DFT results

crystal; space group; system; theory; result; experimental value
monoclinic SnTiHf₂O₈; P2, #3; -; r2SCAN+rVV10; calculated band gap E_g 3.7 eV; -
OsSbS; Fdd2; -; an optimally tuned hybrid (PBE-based); "optimally tuned α_SR 13.9 %; spread of the Wannier function used for tuning 4.73 Å²"; -
cubic GaAuCd₆Mg₂₄S₃₂; P-43m, #215; -; r2SCANh; formation energy -1.4 eV/atom; -
orthorhombic CuAsTe(010) slab; Pnma, #62; -; r2SCAN+rVV10; E_vac − E_F 5.0 eV; -
beta-gold monoselenide; -; start: HSE06; GW (G0W0 from HSE06); calculated band gap E_g 0.4 eV; band gap = 0.7 eV (β, bulk)
orthorhombic ordered Hf₁.₅Zr₀.₅O₃(021) slab; Cmm2, #35; -; LDA; surface formation energy 1.9 J m-2; -
trigonal HgN₂O₆; P-3, #147; -; r2SCAN+D4; net magnetization 0.0 Bohr magnetons per atom; -
orthorhombic Nb₃PdKO₉(111) slab; Pnc2, #30; -; r²SCAN; surface formation energy 1.1 J m-2; -